DFT results

DD-PBE0 on HSE06 geometries gives C_O–C_O in alpha-quartz SiO₂ in P3₂21, #154 (charge +1, spin 1/2, about C1 symmetry, nucleus: C with 1 C at 1.30 Å and 2 Si at 1.87 Å, part of the defect and with the most spin) (remark: this charge is never the stable one) an isotropic ¹³C hyperfine coupling constant of 7.33 MHz, an axial component b of the carbon-13 hyperfine tensor (A∥ = a + 2b) of 35.7 MHz and a Voronoi atomic spin population ρ of 0.357 electrons.
rev-vdW-DF2 predicts that Mo(OH)Cl₄* on Si-terminated t-MoSi₂(112) has an internal O-H bond length of the adsorbate of 0.98 Å.
r2SCAN ΔSCF on r2SCAN+rVV10 geometries predicts that an N atom (bonded to H and 2 C, and to Mo of the surface; donating an H bond to O) of intact adsorbed HNMe2 on (110) surface of molybdenum with a 2×1 superstructure of oxygen in threefold hollows at half-monolayer coverage (at a coverage of 0.89/nm²) (remark: its lab check passed, but had no case like this) has a N 1s binding energy (referenced to the Fermi level, calibrated to one measured line) of 399.94 eV.
r2SCAN on PBEsol geometries gives chlorine atoms randomly occupying nitrogen lattice sites in W₂N in I4₁/amd, #141 (3.1 defects per 100 lattice sites, i.e. 9% of the N sublattice) (remark: a cell changed shape, which a film might not allow) a g(E_F), electronic density of states per atom at the Fermi level of 0.49 states/(eV atom).
r2SCAN with semicore states gives a Zn atom (bonded to 4 O at 1.92 to 2.00 Å) in a-In–Ga–Zn–O with cation ratio In:Ga:Zn = 1:3:6 (sample 1, generated by quenching, no defect introduced) (remark: such values missed their lab check; a learned potential made the glass; the sign means little, as η is near 1) a ⁶⁷Zn C_Q of -11.2 MHz.
transition-state theory on r2SCAN+rVV10 predicts that the reaction N-H* + MoCl5 → N-MoCl4* + HCl at a full inhibitor layer of butanoic acid (bound by nPrCOOH + NH2* → C4H7O2* + NH3; 4.3 per nm²) on a-Si₃N₄ with 4.3 NH₂/nm² and 4.3 NH/nm² (1.16 nm² supercell, gas pressure 10 Pa) (remark: not checked against measurements; from a constrained structure, not a true saddle; its edge-sharing tetrahedra may be unusually reactive; its electronic state is in doubt; one patch of a glass that a learned potential made; the separated products may be too high; the slab has a lower form; with estimated vibrations) has a lg(r_net / s⁻¹) per site, competing pathways excluded, T = 250 °C of -14.1, a lg(r_net / s⁻¹) per site, competing pathways excluded, T = 400 °C of -11.4 and a lg(r_net / s⁻¹) per site, competing pathways excluded, T = 550 °C of -9.7.
RPBE on rescaled r2SCAN geometries gives a freestanding (100) thin film (t = 1.04 nm) of RuAl in Pm-3m, #221 (7 atomic layers thick, Al-terminated top and bottom, current in the [010] direction at 300 K) (remark: not checked against measurements) a ballistic conductance per unit width at E − E_F = -0.2 eV of 14.5 G₀/nm, a ballistic conductance per unit width at E − E_F = -0.1 eV of 12.9 G₀/nm, a ballistic conductance per unit width at E − E_F = +0.1 eV of 8.96 G₀/nm and a ballistic conductance per unit width at E − E_F = +0.2 eV of 8.40 G₀/nm.
r2SCAN ΔSCF on r2SCAN+rVV10 geometries predicts that a surface Ti atom (bonded to 5 N, and to O of the adsorbate; 0.1 Å below the adsorbate-free surface's top heavy atom; one of 2 alike) beside reacted CF3COOH (split into C2F3O2 (on Ti) and H (on N)) on bare TiN(100) (coverage 0.86 per nm²) (remark: its lab check passed, but had no case like this; its calibration, in a metal, may not carry over; other products may be lower) has a Ti 2p3/2 binding energy (referenced to the Fermi level, calibrated to one measured line) of 454.95 eV.